Calculated properties

TiPtCuAl [F-43m], neutral H interstitial, 32-atom cell, from the pure elements by r2SCAN+SOC (remark: doubtful: it includes the strain energy of another functional's geometry) => formation energy 0.65 eV
Hf2NbAg [P4/mmm], neutral Nb vacancy, 32-atom cell, from the pure elements by HSE (remark: doubtful: it includes the strain energy of another functional's geometry) => formation energy 2.02 eV
tetragonal rubidium tellurate [I4/mmm], neutral interstitial F atom, 35-atom host supercell, chemical potentials taken from the elemental phases by GGA-PBEsol => formation energy -0.16 eV
tetragonal Sr2Rh4Ga3Sn [P-4m2], neutral antisite Sn on the Rh sublattice (site 1 of 3), 30-atom host supercell, chemical potentials taken from the elemental phases by PET-OMAD-S (machine-learned potential) => formation energy 1.33 eV
trigonal LaCrP2O8 [P-3], neutral interstitial H atom, 36-atom host supercell, chemical potentials taken from the elemental phases by r²SCAN => formation energy 2.03 eV
orthorhombic TiNb5Mo6 [Immm], neutral Mo vacancy (next to 7 Nb and 1 Ti), 24-atom host supercell, chemical potentials taken from the elemental phases by r²SCAN => formation energy 2.96 eV
trigonal RbNaHgF6 [P312], neutral native Rb interstitial, 27-atom host supercell, chemical potentials taken from the elemental phases by DFT-LDA (remark: doubtful: it includes the strain energy of another functional's geometry) => formation energy -6.03 eV
Sb2S3, neutral S-on-Sb antisite (site 2 of 2) in a sheet, 30-atom cell, S-rich by PET-OMat-S (machine-learned potential) => formation energy 1.21 eV